DFT results

- wolframite-type nickel molybdate, biaxial ε∥ = -2%, (010) plane: MACE-MPA-0 (machine-learned potential) (remark: not the ground state) lowest optical phonon at the zone centre (negative if imaginary) 106.5 cm⁻¹
- HfZr2 [P6/mmm], biaxial ε∥ = -1.5%, (0001) plane: HSE06 computed band gap 0.00 eV; vs lab value: unstrained HfZr2 (phase not stated): band gap = 0 eV (a metal, no gap)
- BeAu2Br4 [I-42m]: r2SCAN hole mass (harmonic mean over directions) 0.803 m_e
- PtRhCu10 [C2/m]: optB88-vdW computed band gap 0.00 eV
- BaCa2S3 [Immm]: HSE06 density 3.146 g/cm³, mean distance to the nearest neighbour 2.831 Å, lattice constant a 4.189 Å, lattice constant b 5.533 Å, lattice constant c 14.28 Å, mean distance from the Ca site to its 5 nearest neighbours 2.757 Å
- PrSeF [P4/nmm]: HSE06 electron effective mass 0.38 electron masses
- Nb4CN3 [Amm2]: vdW-DF3-opt1 density of states within about 0.2 eV of the Fermi level 0.396 states/eV per atom
- TiNi4Al5 [P4/mmm], at the lattice parameters of CoNi4Al5: HSE06 computed band gap 0.00 eV
- 15R-silicon carbide, biaxial ε∥ = +0.8%, (11-20) plane: HSE06 computed band gap 2.77 eV; vs lab value: unstrained SiC (15R, R3m): band gap = 3.0 eV (indirect)
- Ba2Zn2As2O [I4/mmm]: PBEsol density 5.984 g/cm³, mean distance to the nearest neighbour 2.471 Å, lattice constant a 4.405 Å, lattice constant c 16.34 Å, mean distance from the Zn site to its 2 nearest neighbours 2.203 Å
- YClBr2 [C2/m], biaxial ε∥ = +1.5%, (001) plane: DD-r²SCANH computed band gap 7.10 eV
- In4Al3P6Sb [Cm], under +4.5% shear between [001] and [010]: PBEsol lowest optical phonon at the zone centre (negative if imaginary) 50.52 cm⁻¹
- KRb3Sr4Bi3As [I4mm]: optPBE-vdW electron effective mass 0.17 electron masses
- MgInAlSeS3 [P1]: PBEsol electron effective mass 0.26 electron masses
- Ni7Au [Fm-3m]: HSE06 (remark: doubtful: the cells may be in different spin or electronic states, so their differences needn't come from the stated change) volume 12.3 Å³ per atom
- lead metatantalate [P4/mmm]: LDA lowest optical phonon at the zone centre (negative if imaginary) -37.51 cm⁻¹, mean electronic relative permittivity 6.059, long-wavelength refractive index (mean over directions) 2.462, birefringence (extraordinary less ordinary index) -0.071
- VRuIr2O8 [Immm]: LDA+SOC density of states within about 0.4 eV of the Fermi level 0.551 states/eV per atom, largest spin moment on one atom 0.551 μB, largest orbital moment on one atom, in size 0.028 μB
- Cs2H2S [I4/mmm]: PBEsol shear modulus (Hill average) 7.64 GPa, Young's modulus (Hill average) 19.90 GPa, elastic constant C11 30.69 GPa, elastic constant C12 11.27 GPa, elastic constant C13 9.63 GPa
- BaSrFe2S6 [Fm-3m]: PBEsol+SOC density of states within about 0.2 eV of the Fermi level 0.796 states/eV per atom, largest spin moment on one atom 2.595 μB, largest orbital moment on one atom, in size 0.062 μB
- Au3Li [P4/mmm], at the lattice parameters of Au3Zn: BEEF-vdW density of states within about 0.2 eV of the Fermi level 0.287 states/eV per atom
- rocksalt yttrium nitride [Fm-3m], under +3.6% shear between [001] and [110]: HSE06 computed band gap 0.99 eV; vs lab value: unstrained YN (Fm-3m): band gap = 1.5 eV
- SnGe3O8 [R-3]: SCAN (remark: doubtful: the cell and its end members may not have kept one structure) energy of mixing from SnO2 and GeO2 in the Pa-3 structure -11.10 meV/atom
- MgLaMn2Al [I-4m2]: HSE06 (remark: doubtful: it relaxed to a cell whose proportions differ from the given one's by over 8%) density of states within about 0.2 eV of the Fermi level 0.466 states/eV per atom, spin polarisation near the Fermi level 26.13 %, shear modulus (Hill average) 19.18 GPa, Young's modulus (Hill average) 50.98 GPa, elastic constant C11 60.08 GPa, elastic constant C12 42.74 GPa
- zinc-blende CdSe [F-43m], +1.2% biaxial strain in the (110) plane: PET-OMAD-S (machine-learned potential) energy relative to the unstrained cell 1.969 meV/atom, mean in-plane stress, positive in tension 0.922 GPa